* a-SiO₂ (normal density, bond-switching model), one CH4 molecule, at the migration bottleneck of one glass model, inside a ring with 10 Si and 10 O members, centred 2.54 Å from the nearest atom before gas insertion, tightest contact 2.16 Å from guest H to host O: r²SCAN on r²SCAN+rVV10 geometries (remark: not checked against measurements; the glass is a bond-switching model) energy barrier for permeation from the gas phase to the highest saddle point on the most favourable path through the glass 0.78 eV, energy barrier for diffusion along the easiest path through the glass (highest point minus lowest-energy site) 0.81 eV